Calculated properties

crystal & case & functional & longitudinal sound velocity v_33^D [km/s] \\
\hline
Sr-Hf co-doped wurtzite AlN with 12.5% Sr and 12.5% Hf on the cation sites & cell and ions relaxed to zero stress, single Al₃₆Sr₆Hf₆N₄₈ SQS cell & HSE06 & 7.68 \\
wurtzite Al0.67Sc0.33N with Ca on 8.33% of the cation sites and Ti on 8.33% of the cation sites & stress-free, one quasi-random Al24Sc16Ti4Ca4N48 cell & LDA & 7.72 \\